Calculations on the reaction HCOOH* → COOH* + H* on Ru(10-15) precovered with 1.8 (EtCp) per nm² (1.69 nm² cell) with r2SCAN+rVV10//rev-vdW-DF2 (remark: the same calculation in rev-vdW-DF2 missed its lab check on clean surfaces' barriers; the clean surface was searched harder than the layer; the saddle is mainly another motion than the bond's breaking; the clean surface's cell may differ in width; the clean surface's value is doubtful) yield an energy of the transition state less that on the clean surface, both relative to the gas of -0.04 eV.
With rev-vdW-DF2, we obtain for the dissociation of adsorbed H2O into OH* and H* on Ir(111) bearing 1.9 hexafluoroacetylacetonate per nm² (1.61 nm² cell, hfac: hexafluoroacetylacetonate) (remark: this method missed its lab check on clean surfaces' barriers; the layer rearranges into a higher form than its reference, and a lower one may exist; the clean surface's cell may differ in width) an energy of the transition state less that on the clean surface, both relative to the gas of -0.08 eV.